Q: What does PBEsol give for orthorhombic Ba$_{2}$Sr$_{2}$O$_{3}$ (Cmm2, orthorhombic) (remark: doubtful: the gap is so narrow that the bands may be inverted)?
A: The directionally averaged hole effective mass (harmonic mean) is 0.773 m_e.

Task: estimate the SCAN result for rhombohedral Rb$_{2}$K$_{2}$BeP$_{2}$ (R-3m, rhombohedral).
Answer: directionally averaged hole effective mass (harmonic mean) 1.975 m_e

Q: What does r²SCAN give for NaBiHf2O6 (R3)?
A: The directionally averaged hole effective mass (harmonic mean) is 2.890 m_e.

Q: What does BLYP give for Cd7S3Te4 (Imm2) (remark: doubtful: the gap is so narrow that the bands may be inverted)?
A: The directionally averaged hole effective mass (harmonic mean) is 0.147 m_e.

Task: estimate the r2SCAN+rVV10 result for monoclinic Cs$_{2}$Sn$_{2}$BrCl$_{5}$ (Cm, monoclinic).
Answer: directionally averaged hole effective mass (harmonic mean) 0.722 m_e

Task: estimate the r²SCAN result for MgZn3Se3Te (Cm).
Answer: directionally averaged hole effective mass (harmonic mean) 0.339 m_e, Γ-point frequency of the computational cell's topmost phonon branch 304.2 cm⁻¹ and energy of mixing ΔE$_{mix}$ (reference states: Zn$_{4}$Se$_{3}$Te and Mg$_{4}$Se$_{3}$Te, both in space group Cm) 10.70 meV atom⁻¹

Task: estimate the r2SCAN+rVV10 result for monoclinic Y$_{2}$Si$_{2}$Se$_{7}$ (C2/m, monoclinic).
Answer: directionally averaged hole effective mass (harmonic mean) 0.582 m_e

Task: estimate the r²SCAN result for triclinic LiGaGeSeS$_{3}$ (P1, triclinic) (remark: doubtful).
Answer: directionally averaged hole effective mass (harmonic mean) 0.712 m_e

Task: estimate the r2SCAN+D3(BJ) result for monoclinic Cs$_{3}$RbCu$_{2}$As$_{2}$ (Pm, monoclinic).
Answer: directionally averaged hole effective mass (harmonic mean) 1.156 m_e

Task: estimate the PBEsol result for hexagonal SrHOI (P6$_{3}$mc, hexagonal).
Answer: directionally averaged hole effective mass (harmonic mean) 0.797 m_e, G$_{VRH}$ 13.51 GPa, VRH-averaged elastic modulus E 35.76 GPa, C11 60.71 GPa and C12 27.32 GPa

Task: estimate the AK13 result for monoclinic Ag$_{2}$SiTe$_{3}$ (C2/c, monoclinic) (remark: doubtful).
Answer: directionally averaged hole effective mass (harmonic mean) 0.660 m_e

Task: estimate the WC result for BaPb4SnS6 (C2/m).
Answer: directionally averaged hole effective mass (harmonic mean) 0.385 m_e and energy of mixing ΔE$_{mix}$ (reference states: Ba$_{5}$SnS$_{6}$ and Pb$_{5}$SnS$_{6}$, both in space group C2/m) 0.849 meV atom⁻¹

Task: estimate the WC result for CaCdF4 (I41/amd) (remark: doubtful).
Answer: directionally averaged hole effective mass (harmonic mean) 2.946 m_e

Q: What does LDA give for rhombohedral NaCdTeI (R3m, rhombohedral) (remark: doubtful)?
A: The directionally averaged hole effective mass (harmonic mean) is 0.405 m_e.

Q: What does r2SCAN+D3(BJ) give for Sr2SiO4 (I4/mmm)?
A: The directionally averaged hole effective mass (harmonic mean) is 1.112 m_e.

Task: estimate the optB88-vdW+U result for monoclinic Co$_{2}$SbAsS$_{2}$ (P2$_{1}$, monoclinic) (remark: doubtful).
Answer: directionally averaged hole effective mass (harmonic mean) 0.351 m_e

Task: estimate the PBEsol result for orthorhombic SrAlAuS$_{3}$ (Cmcm, orthorhombic).
Answer: directionally averaged hole effective mass (harmonic mean) 0.777 m_e

Task: estimate the r²SCAN result for LiSiNO (Pmmn) (remark: doubtful).
Answer: directionally averaged hole effective mass (harmonic mean) 0.699 m_e

Q: What does mTASK give for KMgBO3 (C2/c) (remark: doubtful)?
A: The directionally averaged hole effective mass (harmonic mean) is 3.546 m_e.

Task: estimate the PBEsol result for trigonal Ba$_{2}$PbS$_{3}$ (P-3m1, trigonal) (remark: doubtful: two programs disagree under PBEsol).
Answer: directionally averaged hole effective mass (harmonic mean) 0.462 m_e

Task: estimate the LDA+U result for rhombohedral Mg$_{2}$Zn$_{3}$Se$_{5}$ (R3m, rhombohedral).
Answer: directionally averaged hole effective mass (harmonic mean) 0.353 m_e

Q: What does AM05 give for Li2ScBO4 (I-4) (remark: doubtful)?
A: The directionally averaged hole effective mass (harmonic mean) is 3.532 m_e.

Q: What does N12 give for monoclinic Ca$_{2}$CN$_{2}$Cl$_{2}$ (C2/m, monoclinic)?
A: The directionally averaged hole effective mass (harmonic mean) is 1.699 m_e, the G$_{VRH}$ is 24.33 GPa, the VRH-averaged elastic modulus E is 63.27 GPa, the ν$_{VRH}$ is 0.300 and the longitudinal wave speed c$_{L}$ in a polycrystal is 5.793 km s⁻¹.

Q: What does r²SCAN give for NaIrS2 (R3m)?
A: The directionally averaged hole effective mass (harmonic mean) is 1.000 m_e.

Q: What does SCAN+rVV10 give for Ir2O3 (R-3c)?
A: The directionally averaged hole effective mass (harmonic mean) is 7.187 m_e.

Q: What does r2SCAN+rVV10+SOC give for rhombohedral Ga$_{2}$AlB$_{2}$P$_{5}$ (R3m, rhombohedral)?
A: The directionally averaged hole effective mass (harmonic mean) is 0.295 m_e.

Task: estimate the r²SCAN result for rhombohedral MgAl$_{2}$HfO$_{6}$ (R3, rhombohedral) (remark: doubtful).
Answer: directionally averaged hole effective mass (harmonic mean) 1.141 m_e

Task: estimate the r2SCAN+rVV10 result for orthorhombic BaCa$_{3}$Se$_{4}$ (Cmmm, orthorhombic).
Answer: directionally averaged hole effective mass (harmonic mean) 0.477 m_e

Q: What does r2SCAN+rVV10 give for monoclinic HfPtS$_{3}$Se (Cm, monoclinic) (remark: doubtful)?
A: The directionally averaged hole effective mass (harmonic mean) is 0.469 m_e.

Task: estimate the HLE17 result for monoclinic MgAg$_{2}$SiSSe$_{3}$ (Cm, monoclinic) (remark: doubtful).
Answer: directionally averaged hole effective mass (harmonic mean) 0.983 m_e

Q: What does r²SCAN give for cubic TeSnO$_{4}$ (P2$_{1}$3, cubic) (remark: doubtful)?
A: The directionally averaged hole effective mass (harmonic mean) is 3.007 m_e.

Task: estimate the MS0 result for RbK2LaI6 (R3) (remark: doubtful).
Answer: directionally averaged hole effective mass (harmonic mean) 7.170 m_e